Crystal & Symmetry & Theory & Formation energy [eV per atom] \\
\hline
Al$_{4}$Ga$_{4}$Fe$_{4}$Zr & I4/mmm & r2SCAN meta-GGA & -0.31 \\
Ba2Pd4GaSn & P-3m1 & r2SCAN+rVV10 & -0.69 \\
BiSn$_{2}$Al$_{2}$Na$_{3}$ & Cmcm & r2SCAN+rVV10 & -0.18 \\
FeKI$_{4}$ & I222 & r2SCAN+rVV10 & -0.78 \\